First-principles data

Ga5H9 in I4mm, #107, under 2 GPa
functional: rev-vdW-DF2
median optical transition energy: 4.396 eV